Within ωB97M-V/SMD//B3LYP-D4 with no outer waters, the [In(CH4N2S)(H2O)5]3+ cation in aqueous media (octahedral, singlet, ligand bound by 1 S; ligand, in any protonation state: thiourea) is found to have a Wiberg index of the indium–sulfur bond to the ligand of 0.70 and a Wiberg bond index (WBI) of the In–water bond of 0.30.